{"formula": "MgV2O6", "sg": "C2/m", "case": "neutral Mg interstitial, 27-atom cell", "xc": "r2SCAN meta-GGA", "displacement d_max of the most displaced host atom [Å]": 0.444}
{"formula": "Ga3BN2As2", "sg": "#8", "case": "neutral gallium-site vacancy (V_Ga) (site 3 of 3), 32-atom host supercell", "xc": "r2SCAN meta-GGA", "displacement d_max of the most displaced host atom [Å]": 0.473}
{"formula": "potassium dithiomolybdate (K2MoO2S2)", "sg": "#15", "case": "neutral molybdenum interstitial (Mo_i), 28-atom host supercell", "xc": "HSE06 hybrid DFT", "displacement d_max of the most displaced host atom [Å]": 1.522}
{"formula": "Ba4Ag3Ga", "sg": "#25", "case": "neutral silver-site vacancy (V_Ag) (site 1 of 3), 32-atom host supercell", "xc": "r2SCAN meta-GGA", "displacement d_max of the most displaced host atom [Å]": 0.109}
{"formula": "Ga2Al", "sg": "#123", "case": "neutral aluminum interstitial (Al_i), 54-atom host supercell", "xc": "r2SCAN meta-GGA", "displacement d_max of the most displaced host atom [Å]": 0.227}
{"formula": "FeAl5", "sg": "#11", "case": "neutral iron interstitial (Fe_i), 36-atom host supercell", "xc": "r2SCAN meta-GGA", "displacement d_max of the most displaced host atom [Å]": 0.606}
{"formula": "ZnNbF6", "sg": "P312", "case": "neutral Ar interstitial, 24-atom cell", "xc": "r2SCAN meta-GGA", "displacement d_max of the most displaced host atom [Å]": 2.008}
{"formula": "Ti6CoGa2", "sg": "#189", "case": "neutral interstitial hydrogen atom (H_i), 27-atom host supercell", "xc": "r2SCAN meta-GGA", "displacement d_max of the most displaced host atom [Å]": 0.054}
{"formula": "SrPtSb", "sg": "#187", "case": "neutral interstitial hydrogen atom (H_i), 24-atom host supercell", "xc": "r2SCAN meta-GGA", "displacement d_max of the most displaced host atom [Å]": 0.432}
{"formula": "Cr4ZnGaS8", "sg": "#119", "case": "neutral zinc interstitial (Zn_i), 28-atom host supercell", "xc": "r2SCAN meta-GGA", "displacement d_max of the most displaced host atom [Å]": 1.712}
{"formula": "LaIrCu", "sg": "C2/m", "case": "neutral H interstitial, 36-atom cell", "xc": "r2SCAN meta-GGA", "displacement d_max of the most displaced host atom [Å]": 0.227}
{"formula": "BiSF", "sg": "#62", "case": "neutral fluorine interstitial (F_i), 24-atom host supercell", "xc": "r2SCAN+D3(BJ)", "displacement d_max of the most displaced host atom [Å]": 1.603}
{"formula": "LuAP (LuAlO3)", "sg": "#74", "case": "neutral interstitial lithium atom (Li_i), 40-atom host supercell", "xc": "r2SCAN meta-GGA", "displacement d_max of the most displaced host atom [Å]": 0.446}
{"formula": "MnFe14Ge", "sg": "#65", "case": "neutral iron-site vacancy (V_Fe) (site 6 of 6), 32-atom host supercell", "xc": "r2SCAN meta-GGA", "displacement d_max of the most displaced host atom [Å]": 0.250}
{"formula": "SrCuTeO6", "sg": "P312", "case": "neutral H interstitial, 27-atom cell", "xc": "r2SCAN meta-GGA", "displacement d_max of the most displaced host atom [Å]": 0.231}
{"formula": "SrSbAsO6", "sg": "#149", "case": "neutral interstitial copper atom (Cu_i), 27-atom host supercell", "xc": "r2SCAN meta-GGA", "displacement d_max of the most displaced host atom [Å]": 0.303}
{"formula": "KNaTiF6", "sg": "#149", "case": "neutral titanium interstitial (Ti_i), 27-atom host supercell", "xc": "r2SCAN meta-GGA", "displacement d_max of the most displaced host atom [Å]": 3.265}
{"formula": "MnVP2O8F2", "sg": "#2", "case": "neutral oxygen-site vacancy (v_O) (site 1 of 4), 28-atom host supercell", "xc": "HSE06 hybrid DFT", "displacement d_max of the most displaced host atom [Å]": 1.080}
{"formula": "Sc2TeSe", "sg": "#187", "case": "neutral interstitial carbon atom (C_i), 48-atom host supercell", "xc": "r2SCAN meta-GGA", "displacement d_max of the most displaced host atom [Å]": 0.616}
{"formula": "Rh2CuSi", "sg": "#123", "case": "neutral interstitial helium atom (He_i), 32-atom host supercell", "xc": "r2SCAN meta-GGA", "displacement d_max of the most displaced host atom [Å]": 0.178}
{"formula": "MgMnCo3O8", "sg": "C2", "case": "neutral He interstitial, 26-atom cell", "xc": "DFT (PBEsol)", "displacement d_max of the most displaced host atom [Å]": 0.028}
{"formula": "RbClF", "sg": "#139", "case": "neutral fluorine-site vacancy (V_F), 30-atom host supercell", "xc": "r2SCAN meta-GGA", "displacement d_max of the most displaced host atom [Å]": 0.825}
{"formula": "CoCu3In6", "sg": "P3m1", "case": "neutral Co interstitial, 30-atom cell", "xc": "r2SCAN meta-GGA", "displacement d_max of the most displaced host atom [Å]": 0.167}
{"formula": "In7P3As4", "sg": "#44", "case": "neutral interstitial copper atom (Cu_i), 28-atom host supercell", "xc": "r2SCAN meta-GGA", "displacement d_max of the most displaced host atom [Å]": 0.129}
{"formula": "InGa3P2As2", "sg": "#25", "case": "neutral interstitial hydrogen atom (H_i), 32-atom host supercell", "xc": "r2SCAN meta-GGA", "displacement d_max of the most displaced host atom [Å]": 0.429}
{"formula": "Au5Ag", "sg": "#38", "case": "neutral interstitial boron atom (B_i), 36-atom host supercell", "xc": "r2SCAN meta-GGA", "displacement d_max of the most displaced host atom [Å]": 0.140}
{"formula": "Hf2IrAl8", "sg": "#123", "case": "neutral interstitial carbon atom (C_i), 33-atom host supercell", "xc": "r2SCAN meta-GGA", "displacement d_max of the most displaced host atom [Å]": 0.120}
{"formula": "ZrCu3", "sg": "C2/m", "case": "neutral B interstitial, 36-atom cell", "xc": "r2SCAN meta-GGA", "displacement d_max of the most displaced host atom [Å]": 0.734}
{"formula": "SrCaPb2Te4", "sg": "P2/m", "case": "neutral Pb interstitial, 32-atom cell", "xc": "r2SCAN meta-GGA", "displacement d_max of the most displaced host atom [Å]": 1.441}
{"formula": "Ga6NP2As3", "sg": "#5", "case": "neutral arsenic interstitial (As_i), 36-atom host supercell", "xc": "DFT (PBEsol)", "displacement d_max of the most displaced host atom [Å]": 0.950}
{"formula": "Ca3Mg7Zn2", "sg": "#12", "case": "neutral interstitial hydrogen atom (H_i), 36-atom host supercell", "xc": "DFT (PBEsol)", "displacement d_max of the most displaced host atom [Å]": 0.449}
{"formula": "Cu2MnGeSe4", "sg": "#31", "case": "neutral interstitial fluorine atom (F_i), 32-atom host supercell", "xc": "r2SCAN meta-GGA", "displacement d_max of the most displaced host atom [Å]": 0.260}